With DFT-LDA, we obtain for LaScO3 (perovskite) ((001) film at -2% biaxial strain, space group P21/m, pseudocubic axes a ≤ b, single domain at 0 K and fixed strain) (remark: not checked against measurements) an orientationally averaged static dielectric constant of 28.1, a zero-frequency dielectric constant for E ⊥ film plane of 32.2, a static dielectric constant along a of 24.9, a static dielectric tensor component ε_bb of 27.4 and a zero-frequency relative permittivity for E ∥ c of 32.2.

Calculations on HfO2 in the monoclinic P21/c phase (clamped to the polar phase's (001) plane at +1% biaxial strain, in its own lowest orientation) with r2SCAN+rVV10 (remark: not checked against measurements) yield a one third of the trace of the static dielectric tensor at fixed strain of 17.9, an out-of-plane static dielectric constant (constant strain, long axis parallel to the film normal, twofold axis perpendicular to it) of 14.8, an ε_∞ (mean) of 4.61, a smallest principal static relative permittivity, strain-clamped of 14.5, an intermediate principal static κ at fixed strain of 19.3 and a largest principal static dielectric constant at fixed strain of 20.0.

Calculations on Ce-doped m-HfO2 (P21/c), 6.25 cat% Ce (clamped to the polar phase's (001) plane at -2% biaxial strain, in its own lowest orientation, one quasi-random Hf30Ce2O64 cell) with DFT-LDA (remark: not checked against measurements) yield a one third of the trace of the static dielectric tensor at fixed strain of 17.6, an out-of-plane static dielectric constant (constant strain, long axis parallel to the film normal, twofold axis perpendicular to it) of 15.2, an ε_∞ (mean) of 5.18, a smallest principal static relative permittivity, strain-clamped of 14.9, an intermediate principal static κ at fixed strain of 18.2 and a largest principal static dielectric constant at fixed strain of 19.6.

Calculations on polar orthorhombic ZrO2 (space group 29) with a cation-site Ce fraction of 6.25% ((111) film at -2% biaxial strain, one quasi-random Zr30Ce2O64 cell) with DFT-LDA (remark: not checked against measurements) yield a one third of the trace of the static dielectric tensor at fixed strain of 25.3, a low-frequency dielectric constant along the growth direction at constant strain of 26.2, an ε_∞ (mean) of 5.66, a clamped static relative permittivity along a (long axis) of 21.3, a b-axis static k value at fixed strain of 26.4 and a static relative permittivity ε_r along the polar c-axis at constant strain of 28.3.

Calculations on Gd- and F-doped o-Hf0.5Zr0.5O2 (Pca2₁), Gd on 6.25% of cation sites and F on 3.12% of anion sites (stress-free, one quasi-random Hf15Zr15Gd2O62F2 cell) with HSE06 hybrid DFT yield a one third of the trace of the static dielectric tensor at fixed strain of 22.5, a clamped static relative permittivity along a (long axis) of 19.5, a b-axis static k value at fixed strain of 24.0 and a static relative permittivity ε_r along the polar c-axis at constant strain of 24.1.

Calculations on TiO2 in the anatase structure ((100) film at 0% biaxial strain, space group I41/amd, the ideal anatase cell's axes, single domain at 0 K and fixed strain) with DFT (PBEsol) (remark: the same calculation in r2SCAN+rVV10 missed its lab check) yield an orientationally averaged static dielectric constant of 51.9, a zero-frequency dielectric constant for E ⊥ film plane of 63.1, a static dielectric constant along a of 63.1, a static dielectric tensor component ε_bb of 63.1 and a zero-frequency relative permittivity for E ∥ c of 29.6.

Calculations on tetragonal (P42/nmc) ZrO2 with Sc on 6.25% of the cation sites, compensating vacancies on 1.56% of the O sites and uncompensated vacancies on 1.56% of the O sites (stress-free, one quasi-random Zr30Sc2O62 cell) with HSE06 hybrid DFT (remark: the same calculation in r2SCAN+rVV10 missed its lab check) yield a one third of the trace of the static dielectric tensor at fixed strain of 45.9, a smallest principal static relative permittivity, strain-clamped of 20.1, an intermediate principal static κ at fixed strain of 55.4 and a largest principal static dielectric constant at fixed strain of 62.1.

With HSE06 hybrid DFT, we obtain for tetragonal HfO2 (P42/nmc) with Zr on 25% of cation sites in a layer-by-layer filling of adjacent cation planes normal to the polar phase's b axis (stress-free, Hf24Zr8O64 cell) (remark: the same calculation in r2SCAN+rVV10 missed its lab check; functionals disagree widely) a one third of the trace of the static dielectric tensor at fixed strain of 71.0, a smallest principal static relative permittivity, strain-clamped of 17.5, an intermediate principal static κ at fixed strain of 96.7 and a largest principal static dielectric constant at fixed strain of 98.9.

Calculations on polar orthorhombic (Pca21) HfO2 with La on 6.25% of the cation sites and Nb on 6.25% of the cation sites ((001) film at -2% biaxial strain, one quasi-random Hf28La2Nb2O64 cell) with r2SCAN+rVV10 (remark: not checked against measurements) yield a one third of the trace of the static dielectric tensor at fixed strain of 21.9, a low-frequency dielectric constant along the growth direction at constant strain of 23.3, an ε_∞ (mean) of 4.86, a clamped static relative permittivity along a (long axis) of 19.3, a b-axis static k value at fixed strain of 23.2 and a static relative permittivity ε_r along the polar c-axis at constant strain of 23.3.

Calculations on SrTiO3 (perovskite) ((111) film at +0.5% biaxial strain, space group Cc, pseudocubic axes a ≤ b ≤ c, single domain at 0 K and fixed strain) with DFT-LDA (remark: the same calculation in r2SCAN+rVV10 missed its lab check; a very soft mode makes the permittivity uncertain normal to the film; functionals disagree over twofold along one direction; functionals disagree on how polar it is; the cell is polar, so this may be a frozen ferroelectric's response; omits the quantum motion that keeps real SrTiO3 non-polar) yield an orientationally averaged static dielectric constant of 980, a zero-frequency dielectric constant for E ⊥ film plane of 1220, a static dielectric constant along a of 1140, a static dielectric tensor component ε_bb of 900 and a zero-frequency relative permittivity for E ∥ c of 900.

Calculations on anatase TiO2 co-doped with 2 In and 1 W on Ti sites per 8 formula units (lowest arrangement found, stress-free, space group P1, the ideal anatase cell's axes a ≤ b, single domain at 0 K and fixed strain) with DFT-LDA (remark: the same calculation in r2SCAN+rVV10 missed its lab check; the cell is polar, so this may be a frozen ferroelectric's response) yield an orientationally averaged static dielectric constant of 43.2, a static dielectric constant along a of 50.5, a static dielectric tensor component ε_bb of 60.2 and a zero-frequency relative permittivity for E ∥ c of 18.9.

With DFT (PBEsol), we obtain for polar orthorhombic (Pca21) HfO2 with Gd on 6.25% of the cation sites and compensating vacancies on 1.56% of the O sites ((111) film at +3% biaxial strain, one quasi-random Hf30Gd2O63 cell) (remark: not checked against measurements) a one third of the trace of the static dielectric tensor at fixed strain of 29.1, a low-frequency dielectric constant along the growth direction at constant strain of 26.9, an ε_∞ (mean) of 5.05, a clamped static relative permittivity along a (long axis) of 22.0, a b-axis static k value at fixed strain of 30.8 and a static relative permittivity ε_r along the polar c-axis at constant strain of 34.6.